Relaxed structures from a DFT study of P on As's site at the Ga core of the 30° Shockley partial in GaAs (F-43m)

They can include metastable forms and reference structures, such as a clean host or a free molecule. Learned potentials proposed many of the starting structures, and made any amorphous part.

The defect in the dipole's cell (As287Ga288P, charge +1, net moment 1 μB), relaxed in r2SCAN:
576
Lattice="21.4436 -19.6645 0.9696 20.3312 19.6645 -0.8532 0 0 16.0337" pbc="T T T"
As 12.492 9.407 -0.358
Ga 28.72 10.224 -0.286
As 17.195 6.133 -0.183
Ga 26.452 6.939 -0.197
As 19.487 9.395 -0.164
As 26.424 9.389 -0.207
Ga 14.827 10.216 -0.236
Ga 21.803 10.207 -0.157
As 14.852 12.68 -0.213
Ga 24.114 13.477 -0.152
As 21.911 2.851 -0.066
Ga 17.261 3.682 -0.115
Ga 24.212 3.672 -0.087
As 24.148 6.122 -0.147
Ga 19.515 6.942 -0.149
As 21.804 12.662 -0.125
Ga 17.184 13.489 -0.138
As 17.246 15.946 -0.057
As 24.136 15.931 -0.079
Ga 19.578 16.779 -0.028
As 12.97 -0.457 0.143
Ga 15.216 0.414 0.055
Ga 22.026 0.399 0.053
Ga 12.988 -2.917 0.287
Ga 26.852 -2.863 0.251
As 29.29 -6.939 0.406
As 31.634 -3.578 0.415
Ga 10.729 -6.305 0.469
Ga 31.613 -6.067 0.506
As 10.757 -3.896 0.475
As 8.391 -7.008 0.595
Ga 6.099 -2.902 0.718
Ga 33.996 -2.809 0.851
As 6.138 -0.428 0.857
Ga 3.899 0.443 0.962
As 41.203 -0.421 1.085
Ga 38.911 0.417 1.143
As 4.219 2.884 1.201
As 34.124 -0.364 1.26
Ga 6.581 3.686 1.266
As 6.636 6.144 1.369
Ga 34.477 3.748 1.505
As 34.521 6.188 1.533
Ga 8.981 6.928 1.558
Ga 11.325 10.252 1.619
As 11.427 2.809 1.683
As 32.182 2.975 1.681
As 13.688 6.131 1.722
Ga 29.903 6.998 1.677
As 29.891 9.435 1.694
As 9.581 -0.622 1.763
Ga 13.743 3.675 1.799
As 27.619 6.135 1.796
Ga 16.016 6.947 1.805
As 15.999 9.404 1.782
As 22.96 9.389 1.844
Ga 18.324 10.214 1.836
Ga 25.269 10.202 1.806
As 25.262 12.652 1.834
As 18.433 2.857 1.914
As 25.379 2.853 1.92
Ga 20.745 3.671 1.926
Ga 27.672 3.682 1.865
As 20.679 6.123 1.865
Ga 22.99 6.937 1.858
As 18.337 12.671 1.869
Ga 20.657 13.488 1.889
P 30.043 -0.402 1.998
Ga 25.512 0.401 2.028
As 20.706 15.944 1.969
Ga 23.023 16.775 1.953
As 16.281 -0.415 2.116
As 23.216 -0.423 2.058
Ga 11.765 0.395 2.076
Ga 18.58 0.409 2.075
As 18.725 -16.787 2.2
Ga 21.041 -15.955 2.169
As 21.105 -13.5 2.248
As 21.041 -3.686 2.193
Ga 16.41 -2.867 2.218
Ga 23.352 -2.873 2.198
Ga 16.495 -12.668 2.309
Ga 23.427 -12.682 2.259
As 16.5 -10.219 2.332
As 23.45 -10.225 2.289
Ga 18.81 -9.405 2.289
Ga 25.776 -9.411 2.334
As 18.788 -6.953 2.274
As 25.771 -6.952 2.309
Ga 21.1 -6.139 2.259
As 14.117 -3.704 2.306
As 28.054 -3.667 2.291
Ga 30.354 -2.756 2.317
Ga 14.156 -6.157 2.351
Ga 28.097 -6.129 2.382
Ga 9.555 -3.011 2.406
Ga 32.114 0.626 2.375
As 30.448 -10.26 2.486
Ga 11.875 -9.439 2.465
As 11.861 -6.997 2.494
As 32.79 -6.934 2.537
Ga 7.233 -6.202 2.615
As 7.25 -3.758 2.668
Ga 7.491 0.413 2.744
Ga 35.132 -6.15 2.751
As 35.186 -3.691 2.833
Ga 37.542 -2.889 2.927
As 2.824 -0.424 2.968
Ga 0.539 0.422 3.023
As 37.774 -0.433 3.131
Ga 35.494 0.376 3.216
As 7.795 2.827 3.259
As 35.616 2.86 3.451
Ga 10.169 3.585 3.609
As 10.163 6.071 3.595
Ga 33.377 6.995 3.557
As 12.492 9.406 3.65
Ga 31.078 3.848 3.69
As 31.051 6.26 3.681
Ga 12.491 6.931 3.7
Ga 28.735 10.222 3.72
As 28.845 2.848 3.844
As 14.927 2.854 3.847
As 17.188 6.126 3.826
Ga 26.462 6.948 3.806
As 19.488 9.395 3.843
As 26.431 9.398 3.8
Ga 14.825 10.219 3.773
As 14.845 12.683 3.799
As 21.918 2.853 3.941
Ga 17.252 3.672 3.897
Ga 24.218 3.671 3.917
As 24.158 6.124 3.86
Ga 19.51 6.94 3.86
Ga 21.805 10.211 3.851
As 21.814 12.668 3.881
Ga 17.177 13.488 3.876
Ga 24.128 13.487 3.855
As 24.178 15.946 3.926
Ga 28.932 0.364 3.959
As 17.231 15.945 3.963
Ga 19.56 16.775 3.987
As 19.772 -0.417 4.071
As 26.641 -0.424 4.064
Ga 15.058 0.41 4.089
Ga 22.067 0.403 4.056
As 22.181 -16.782 4.166
Ga 17.578 -15.957 4.223
Ga 24.512 -15.952 4.18
As 17.578 -3.689 4.219
As 24.529 -3.693 4.225
Ga 19.88 -2.868 4.189
As 12.733 -0.436 4.198
As 17.639 -13.501 4.294
As 24.583 -13.497 4.266
Ga 19.951 -12.68 4.26
Ga 26.916 -12.685 4.331
As 19.965 -10.225 4.29
Ga 15.35 -9.409 4.349
Ga 22.282 -9.41 4.289
As 15.328 -6.962 4.339
As 22.265 -6.956 4.272
Ga 17.632 -6.14 4.279
Ga 24.585 -6.147 4.298
Ga 12.94 -2.884 4.299
Ga 26.843 -2.869 4.26
As 13.049 -10.237 4.436
As 26.95 -10.223 4.352
As 29.297 -6.932 4.411
As 31.65 -3.566 4.389
Ga 29.284 -9.408 4.461
Ga 10.67 -6.141 4.486
Ga 31.622 -6.057 4.495
As 10.637 -3.662 4.499
As 8.383 -6.995 4.604
Ga 6.167 -2.903 4.72
Ga 34.032 -2.846 4.841
As 6.41 -0.438 4.814
Ga 4.083 0.417 4.933
Ga 32.243 0.642 4.866
As 41.148 -0.424 5.118
As 34.374 -0.428 5.247
Ga 38.864 0.419 5.184
As 4.246 2.873 5.198
Ga 6.595 3.676 5.259
As 6.645 6.138 5.365
Ga 34.511 3.762 5.473
As 34.536 6.199 5.538
As 32.232 2.97 5.634
Ga 8.985 6.929 5.558
Ga 11.325 10.258 5.623
As 11.385 2.785 5.714
As 13.676 6.114 5.735
Ga 29.903 7.002 5.711
As 29.891 9.438 5.716
Ga 13.722 3.65 5.816
Ga 27.674 3.676 5.83
As 27.62 6.132 5.802
Ga 16.008 6.936 5.814
As 15.996 9.395 5.788
Ga 18.323 10.208 5.843
Ga 25.267 10.197 5.814
As 25.255 12.647 5.848
As 18.438 2.858 5.919
As 25.38 2.854 5.929
Ga 20.748 3.672 5.931
As 20.68 6.124 5.871
Ga 22.991 6.936 5.861
As 22.958 9.387 5.851
As 18.34 12.665 5.874
Ga 20.661 13.486 5.893
Ga 23.031 16.78 5.948
As 30.241 -0.357 5.961
Ga 18.595 0.409 6.046
As 20.714 15.943 5.968
As 16.304 -0.42 6.063
As 23.213 -0.421 6.087
Ga 25.508 0.404 6.062
As 18.716 -16.784 6.211
Ga 21.033 -15.952 6.181
As 21.042 -3.685 6.209
Ga 16.411 -2.872 6.211
Ga 23.353 -2.872 6.211
As 21.101 -13.498 6.257
Ga 16.507 -12.66 6.313
Ga 23.422 -12.675 6.269
As 16.505 -10.213 6.345
As 23.45 -10.22 6.297
Ga 18.814 -9.401 6.3
Ga 25.776 -9.408 6.344
As 18.789 -6.949 6.288
As 25.774 -6.949 6.317
Ga 14.161 -6.16 6.345
Ga 21.101 -6.137 6.271
As 14.119 -3.708 6.284
As 28.074 -3.663 6.293
Ga 30.397 -2.791 6.321
Ga 11.625 0.384 6.272
Ga 11.876 -9.441 6.439
As 11.864 -7.002 6.435
Ga 28.102 -6.125 6.387
As 30.449 -10.259 6.49
As 32.785 -6.927 6.542
Ga 7.226 -6.214 6.633
Ga 9.522 -3.009 6.623
As 7.224 -3.774 6.713
Ga 35.127 -6.152 6.769
As 35.176 -3.691 6.861
Ga 37.527 -2.879 6.947
As 2.865 -0.417 6.91
Ga 7.347 0.434 6.945
Ga 0.576 0.423 6.984
As 37.712 -0.418 7.187
As 9.514 -0.615 7.253
Ga 35.43 0.46 7.283
As 7.756 2.853 7.286
As 35.606 2.91 7.466
Ga 10.147 3.603 7.631
As 10.153 6.082 7.605
Ga 33.375 7.003 7.56
Ga 31.086 3.728 7.664
As 31.076 6.179 7.682
Ga 12.486 6.934 7.708
As 12.491 9.408 7.654
Ga 28.721 10.223 7.73
As 17.194 6.134 7.834
Ga 26.455 6.935 7.812
As 26.425 9.386 7.807
Ga 14.827 10.213 7.781
As 14.853 12.675 7.804
Ga 29.022 0.45 7.938
As 14.948 2.853 7.854
As 21.913 2.851 7.95
As 28.819 2.887 7.854
Ga 17.26 3.683 7.901
Ga 24.215 3.672 7.924
As 24.15 6.122 7.868
Ga 19.514 6.942 7.867
As 19.487 9.395 7.852
Ga 21.803 10.207 7.859
As 21.803 12.662 7.892
Ga 17.185 13.486 7.88
Ga 24.113 13.477 7.865
As 24.135 15.931 7.938
As 17.249 15.943 7.962
Ga 19.582 16.778 7.992
As 19.73 -0.415 8.085
As 26.724 -0.413 8.063
Ga 15.215 0.415 8.072
Ga 22.032 0.4 8.068
As 22.192 -16.782 8.166
Ga 24.522 -15.955 8.179
Ga 17.588 -15.95 8.237
As 17.562 -3.683 8.229
As 24.545 -3.684 8.232
Ga 19.867 -2.866 8.198
As 12.969 -0.456 8.159
As 17.642 -13.495 8.304
As 24.587 -13.5 8.266
Ga 19.954 -12.677 8.271
Ga 26.921 -12.696 8.333
As 19.97 -10.222 8.299
Ga 22.287 -9.406 8.299
As 22.273 -6.952 8.28
Ga 17.62 -6.136 8.289
Ga 24.593 -6.14 8.305
Ga 12.987 -2.917 8.304
Ga 26.865 -2.865 8.261
As 13.029 -10.216 8.444
As 26.95 -10.232 8.358
Ga 15.339 -9.407 8.357
As 15.313 -6.956 8.351
As 29.292 -6.94 8.42
As 31.636 -3.59 8.415
Ga 29.282 -9.415 8.469
Ga 10.729 -6.305 8.485
Ga 31.62 -6.078 8.514
As 10.757 -3.896 8.492
As 8.391 -7.009 8.612
Ga 6.098 -2.902 8.735
Ga 33.996 -2.843 8.86
As 6.137 -0.427 8.874
Ga 3.898 0.443 8.98
As 41.22 -0.423 9.11
Ga 38.935 0.417 9.165
As 4.218 2.885 9.218
As 34.209 -0.389 9.257
Ga 6.58 3.686 9.283
As 6.635 6.143 9.386
Ga 34.518 3.77 9.509
As 34.532 6.205 9.547
Ga 8.98 6.927 9.574
Ga 11.326 10.247 9.635
As 11.426 2.809 9.699
As 32.209 3.028 9.711
As 13.687 6.133 9.739
Ga 29.905 6.997 9.689
As 29.891 9.435 9.711
As 9.58 -0.622 9.78
Ga 13.742 3.676 9.815
As 27.62 6.138 9.812
Ga 16.015 6.946 9.823
As 15.998 9.403 9.8
Ga 25.269 10.199 9.821
As 18.433 2.857 9.93
As 25.378 2.855 9.935
Ga 20.745 3.672 9.941
Ga 27.666 3.687 9.87
As 20.679 6.123 9.88
Ga 22.99 6.937 9.872
As 22.96 9.389 9.859
Ga 18.324 10.213 9.854
As 18.337 12.67 9.887
As 25.262 12.651 9.85
Ga 20.658 13.487 9.907
Ga 25.522 0.405 10.041
As 20.708 15.943 9.989
Ga 23.024 16.774 9.972
As 16.281 -0.414 10.132
As 23.224 -0.42 10.074
As 30.069 -0.413 10.052
Ga 11.764 0.395 10.092
Ga 18.58 0.409 10.09
As 18.733 -16.785 10.216
Ga 21.047 -15.954 10.187
As 21.045 -3.684 10.21
Ga 16.409 -2.867 10.234
Ga 23.357 -2.871 10.214
Ga 32.215 0.663 10.203
As 21.107 -13.5 10.264
Ga 16.507 -12.66 10.323
Ga 23.428 -12.682 10.276
As 16.504 -10.213 10.349
As 23.45 -10.226 10.306
Ga 18.814 -9.401 10.306
As 25.768 -6.956 10.326
As 18.79 -6.95 10.29
Ga 21.102 -6.136 10.275
As 14.117 -3.703 10.323
As 28.057 -3.679 10.31
Ga 25.775 -9.415 10.35
Ga 14.156 -6.156 10.367
Ga 28.095 -6.14 10.398
Ga 9.555 -3.01 10.423
Ga 30.385 -2.849 10.361
As 30.447 -10.261 10.502
Ga 11.875 -9.438 10.481
As 11.861 -6.997 10.511
As 32.79 -6.94 10.553
Ga 7.232 -6.202 10.63
As 7.249 -3.758 10.684
Ga 35.133 -6.163 10.768
As 35.189 -3.701 10.847
Ga 7.491 0.414 10.761
Ga 37.545 -2.895 10.945
As 2.828 -0.425 10.989
Ga 0.545 0.422 11.048
As 37.785 -0.438 11.152
Ga 35.521 0.402 11.223
As 7.795 2.827 11.275
As 35.629 2.874 11.467
Ga 10.169 3.585 11.626
As 10.162 6.071 11.612
Ga 33.382 6.996 11.574
Ga 31.052 3.857 11.711
As 31.051 6.266 11.698
Ga 12.491 6.931 11.718
As 12.491 9.407 11.669
Ga 28.734 10.223 11.736
As 17.188 6.126 11.843
Ga 26.46 6.947 11.824
As 26.431 9.397 11.817
Ga 14.824 10.217 11.792
As 14.844 12.682 11.819
As 14.926 2.855 11.863
As 28.822 2.875 11.874
Ga 17.253 3.672 11.913
Ga 24.216 3.673 11.934
As 24.157 6.125 11.876
Ga 19.51 6.939 11.877
As 19.488 9.394 11.86
Ga 21.805 10.21 11.867
As 21.815 12.667 11.899
Ga 17.177 13.486 11.894
Ga 24.129 13.486 11.872
As 24.179 15.945 11.944
Ga 28.898 0.412 12.049
As 21.917 2.853 11.956
As 17.231 15.944 11.983
Ga 19.561 16.774 12.006
As 19.771 -0.417 12.086
As 26.63 -0.426 12.091
Ga 15.058 0.411 12.105
Ga 22.066 0.403 12.07
As 22.183 -16.782 12.186
Ga 17.598 -15.953 12.241
Ga 24.513 -15.952 12.199
As 17.578 -3.689 12.235
As 24.532 -3.692 12.242
Ga 19.879 -2.868 12.204
As 12.733 -0.435 12.214
As 17.643 -13.498 12.311
As 24.582 -13.498 12.284
Ga 19.955 -12.678 12.278
Ga 26.915 -12.688 12.349
As 19.966 -10.223 12.307
Ga 22.283 -9.409 12.306
As 22.266 -6.954 12.289
Ga 17.632 -6.14 12.296
Ga 24.586 -6.146 12.315
Ga 12.94 -2.884 12.316
Ga 26.851 -2.873 12.28
As 26.947 -10.226 12.369
Ga 15.35 -9.409 12.366
As 15.328 -6.962 12.356
As 29.293 -6.941 12.43
As 31.65 -3.607 12.431
As 13.049 -10.237 12.452
Ga 29.281 -9.415 12.479
Ga 10.67 -6.141 12.503
Ga 31.624 -6.093 12.524
As 10.636 -3.662 12.515
As 8.383 -6.994 12.619
Ga 6.168 -2.903 12.737
Ga 34.021 -2.875 12.849
As 6.412 -0.439 12.832
Ga 4.087 0.416 12.952
As 41.144 -0.425 13.139
Ga 32.201 0.658 13.078
As 34.342 -0.434 13.216
Ga 38.859 0.42 13.21
As 4.247 2.873 13.217
Ga 6.596 3.676 13.276
As 6.645 6.138 13.382
Ga 34.523 3.762 13.493
As 34.533 6.198 13.557
Ga 8.985 6.927 13.576
Ga 11.325 10.254 13.647
As 11.385 2.785 13.731
As 32.219 3.008 13.658
Ga 29.897 7.007 13.731
As 29.888 9.442 13.731
Ga 13.723 3.65 13.833
As 13.676 6.114 13.752
As 27.614 6.138 13.826
Ga 16.008 6.935 13.831
As 15.996 9.395 13.806
Ga 25.267 10.197 13.832
As 18.438 2.857 13.935
As 25.369 2.854 13.948
Ga 20.747 3.672 13.949
Ga 27.658 3.685 13.874
As 20.68 6.123 13.887
Ga 22.99 6.936 13.879
As 22.958 9.387 13.868
Ga 18.323 10.207 13.861
As 25.256 12.646 13.865
As 18.341 12.665 13.891
Ga 20.661 13.486 13.91
As 30.194 -0.376 14.028
As 20.715 15.942 13.986
Ga 23.032 16.78 13.965
As 16.303 -0.42 14.079
As 23.201 -0.423 14.103
Ga 18.594 0.408 14.061
Ga 25.492 0.403 14.087
As 18.717 -16.784 14.234
Ga 21.036 -15.953 14.201
As 21.04 -3.686 14.224
Ga 16.411 -2.872 14.227
Ga 23.35 -2.873 14.226
As 21.101 -13.498 14.276
Ga 16.507 -12.662 14.332
Ga 23.422 -12.676 14.287
As 23.449 -10.221 14.315
Ga 18.813 -9.402 14.318
As 18.787 -6.951 14.304
As 25.772 -6.951 14.335
Ga 21.099 -6.139 14.288
As 14.119 -3.709 14.301
As 28.068 -3.666 14.318
Ga 11.626 0.384 14.289
As 16.503 -10.215 14.362
Ga 25.775 -9.41 14.361
Ga 14.161 -6.16 14.362
Ga 28.1 -6.13 14.407
Ga 30.399 -2.821 14.358
As 30.449 -10.26 14.509
Ga 11.875 -9.442 14.457
As 11.864 -7.002 14.452
As 32.784 -6.932 14.574
Ga 7.226 -6.214 14.649
Ga 9.523 -3.009 14.641
As 7.224 -3.774 14.73
Ga 35.125 -6.148 14.786
As 35.167 -3.683 14.882
As 2.865 -0.417 14.927
Ga 37.52 -2.879 14.963
Ga 0.576 0.422 15.002
Ga 7.349 0.434 14.962
As 37.666 -0.414 15.194
As 9.516 -0.615 15.271
Ga 35.367 0.459 15.33
As 7.757 2.853 15.304
As 35.592 2.907 15.493
Ga 10.148 3.603 15.648
As 10.154 6.082 15.623
Ga 33.37 6.998 15.584
Ga 31.063 3.736 15.72
As 31.067 6.184 15.697
Ga 12.487 6.933 15.726
As 14.948 2.853 15.87
As 28.807 2.867 15.88
Ga 29.009 0.422 16.049
As 19.725 -0.416 16.102
As 26.705 -0.415 16.079
As 22.192 -16.783 16.185
Ga 24.522 -15.955 16.197
As 17.561 -3.685 16.246
As 24.536 -3.687 16.248
Ga 19.865 -2.867 16.214
Ga 17.579 -15.954 16.256
As 17.636 -13.499 16.323
As 24.586 -13.5 16.284
Ga 19.95 -12.68 16.289
As 19.967 -10.225 16.317
Ga 22.284 -9.409 16.317
As 22.27 -6.954 16.297
Ga 17.619 -6.138 16.306
Ga 24.59 -6.142 16.323
Ga 26.921 -12.696 16.351
As 26.95 -10.231 16.376
Ga 15.337 -9.409 16.375
As 15.312 -6.958 16.368
As 13.027 -10.219 16.461
Ga 29.282 -9.415 16.487
